Calculated properties

Q: What does r2SCAN meta-GGA give for Ag3Ca [I4/mmm]?
A: The enthalpy of formation is -0.16 eV atom⁻¹.

Q: What does PET-OMat-S (machine-learned potential) give for Mg2BiSbN4 [I-4m2]?
A: The lowest zone-center optical phonon frequency (negative if imaginary) is 23.36 1/cm.